Within r2SCAN meta-GGA, YbNi3 [R-3m] is found to have an average partial charge on ytterbium by Bader partitioning of 1.35 e and an average partial charge on nickel by Bader partitioning of -0.45 e.

The 193Ir Mössbauer resonance in La2IrCl [R-3m, No. 166] was studied in r2SCAN+rVV10, where its Ir quadrupole splitting equals -2.59 mm/s, its zz component of the Ir electric-field-gradient tensor in its principal axis system equals -16.8 ×10²¹ V/m² and its quadrupole asymmetry parameter for iridium equals 0.00.

CoMnP$_{2}$O$_{7}$ [P1] was studied in r2SCAN+U, where its entropy of lattice vibrations at 50 K equals 11 J/(mol K).

the BeS (100) [F$\bar{4}$3m]/PbSe (100) [Fm$\bar{3}$m] interface was studied in r2SCAN+rVV10 with HSE06 band edges (remark: this method missed its lab check), where its conduction band offset E$_{c}$(BeS) − E$_{c}$(PbSe) equals 2.91 eV.

Within r2SCAN+rVV10 shifted to the HSE06 gap, Na$_{4}$HgBi$_{2}$ [R$\bar{3}$m] is found to have a n at 589 nm of 4.03.

Within HSE06 with spin–orbit coupling, 3R-CaSi$_{2}$ [R$\bar{3}$m] is found to have a σ/τ at zero doping and T = 300 K of 81 ×10¹⁸ per Ω m s, a σ/τ at zero doping and T = 600 K of 84 ×10¹⁸ per Ω m s and a σ/τ at zero doping and T = 900 K of 88 ×10¹⁸ per Ω m s.

Within r2SCAN with spin–orbit coupling, Ti3Fe2Co [P-3m1] is found to have a magnetocrystalline anisotropy coefficient of 0.0004 MJ/m³ and a MAE of 0.0001 meV per magnetic atom.

Within r2SCAN meta-GGA, a film of largely disordered LaW on amorphous HfSiO$_{4}$ (remark: a learned potential made the glass) is found to have a separated-electrode WF of 2.650 eV and an unrelaxed work of separation of 3.074 J m⁻².

Within r2SCAN with spin–orbit coupling, CrFe4 [Fmmm] is found to have a m$_{L}$(Cr) with spins along the c direction of 0.003 μ_B.

Within r2SCAN meta-GGA, Ca$_{3}$Ga$_{2}$P$_{4}$ [Pnnm] is found to have a polaronic hole mass of 0.52 m_e.

CoW$_{2}$Cl$_{10}$ [Cc] was studied in HSE06 hybrid DFT, where its calculated band gap equals 0.4 eV.

Al on Zn's site in Zn3BeO4 [Pmn21] (site 4b at 0.25 0.33 0.5) was studied in r2SCAN with HSE06 band edges (remark: further charges may be stable), where its (0/+1) donor level above the valence band equals 3.43 eV.

Within r2SCAN+rVV10, K$_{2}$NaBP$_{2}$ [C2/m] (at 300 K) is found to have a phonon thermal conductivity along b of 1.4 W m-1 K-1.

Within r2SCAN+rVV10, the 193Ir Mössbauer spectrum of Na3IrCl7 [Cm] is found to have an Ir quadrupole splitting of -4.94 mm/s, a zz component of the Ir electric-field-gradient tensor in its principal axis system of -32.0 ×10²¹ V/m² and a quadrupole asymmetry parameter for iridium of 0.02.

Within r2SCAN meta-GGA, recoil-free γ-ray resonance absorption by iridium-193 in SrScIrO$_{6}$ [P312] is found to have an Ir quadrupole splitting of 0.34 mm/s, a zz component of the Ir electric-field-gradient tensor in its principal axis system of 2.22 ×10²¹ V/m² and a quadrupole asymmetry parameter for iridium of 0.00.

Bi4Te5S [Cm] was studied in r2SCAN with spin–orbit coupling (remark: The undoped crystal's own electrons and holes change the coefficient by 10 μV/K or more up to 10¹⁹ per cm³ at 300 K, up to 10²⁰ at 600 K and up to 10²⁰ at 900 K, and the second set's often at heavier doping and lower temperature too. Those values hang on the gap, and on giving electrons and holes the same relaxation time. r2SCAN usually makes a gap too narrow. HSE06 gives these bands a gap of 0.04 eV), where its Seebeck coefficient S of the undoped material at 600 K equals -3 uV/K and its Seebeck coefficient S of the undoped material at 900 K equals 0 uV/K.